First-principles data

A (110)-oriented film of FrTlCl3 (approx. thickness 8 Å, Br instead of the outermost Cl) was studied in PBEsol, where its EA equals 4.69 eV.
Sr2YSbO6 (11-20) (R-3) (5.9 Å thick layer) was studied in vdW-DF2, where its EA equals 2.97 eV.
Within r2SCAN, Tl2Se3 (0 1 0) (C2/c) (6.3 Å thick layer) is found to have an EA of 3.63 eV.
Within PBEsol, Na2InGaSe4 (1 0 0) (I-4) (10.1 Å thick layer) is found to have an EA of 4.10 eV.
Within r2SCAN, the (001) surface of GdVO4 (I41/a) (11.3 Å film) is found to have an EA of 4.32 eV.
A 2D slab of Al2Se3 (P3m1) (2-layer) was studied in rVV10 (remark: doubtful: the smearing may have much effect on the result), where its EA equals 6.48 eV.
Within LDA, Se substituting for S in a sheet of YSI (1 in 12) is found to have an EA of 4.13 eV.
Within r2SCAN+rVV10, Cs2ScAgF6 (1 1 0) (Fm-3m) (9.5 Å thick layer) is found to have an EA of 3.10 eV.
A sheet of Cu2MoSe4 (I-42m) (2 layers) was studied in r2SCAN, where its EA equals 4.37 eV.
The (110) surface of BeZnTe2 (I-42d) (6.2 Å film) was studied in TM, where its EA equals 3.89 eV.
Ce2Br5 (0 0 1) (P21/m) (13.4 Å thick layer) was studied in MS1, where its EA equals 4.08 eV.
P replacing Sb in a sheet of BiSbSeTe2 (site fraction 1/7) was studied in WC (remark: doubtful), where its EA equals 4.39 eV.
Within TASK, half-Heusler ThRhSb (1 1 0) (7.0 Å thick layer) is found to have an EA of 2.73 eV.
Within HSE06, In3PAs2 (1 0 0) (Imm2) (8.5 Å thick layer) is found to have an EA of 3.73 eV.
Within LDA, NaBH3 (0 1 0) (P-1) (12.7 Å thick layer) is found to have an EA of 0.64 eV.
Ba2CoB2O6 (1 0 0) (C2/m) (12.5 Å thick layer) was studied in HSE06 (remark: not the ground state), where its EA equals 0.68 eV.